Crystal  Theory  Remark  Result
Cu (100) covered by CoS2 (100), coincidence cell 2  r²SCAN+rVV10  -  interfacial work of separation 1.39 J/m2; shortest interatomic distance across the interface 2.20 Å; contact potential difference V_CPD -0.0530 eV
ferroelectric orthorhombic HfO2 (110) covered by Nb (110), coincidence cell 3  r²SCAN+rVV10  this method failed a lab check: work of separation  interfacial work of separation 2.31 J/m2
InOCl/HfS2 vdW heterojunction  HSE06 with r²SCAN's spin-orbit shift  -  calculated energy gap of HfS2 2.01 eV; calculated energy gap of InOCl 4.25 eV
film of FeHf on Al2O3  r²SCAN  a learned potential made the glass  Φm of the separated electrode 3.48 eV; work of separation with slabs frozen at the interface geometry 3.16 J/m2
PtO2/SnS vdW heterojunction  r²SCAN+rVV10  -  binding energy per unit area 22.2 meV/Å²; interfacial distance 2.81 Å; potential step due to the interface dipole 0.882 eV
GaAs (110) covered by RbI (100)  r²SCAN+rVV10  -  interfacial work of separation 0.204 J/m2; shortest interatomic distance across the interface 2.80 Å; interface dipole potential step ΔV -0.784 eV
GaN/Al0.6Y0.4O1.5 interface  dielectric-dependent PBE0  a learned potential made the glass  calculated gate dielectric bandgap 6.63 eV
SiGe (Ge fraction 0.28125)/SiSn (Sn fraction 0.125) heterojunction, pseudomorphic on Ge(001)  HSE06+SOC  -  CBO (Si0.875Sn0.125 relative to Si0.71875Ge0.28125) 0.0572 eV; VBO (Si0.71875Ge0.28125 relative to Si0.875Sn0.125) 0.0208 eV; calculated energy gap of Si0.71875Ge0.28125 0.556 eV